DFT results

r2SCAN+D3(BJ) run on C6H2Cl4 in P21/c (remark: doubtful: it includes the strain energy of another functional's geometry) finished: energy of formation = -0.1 eV/atom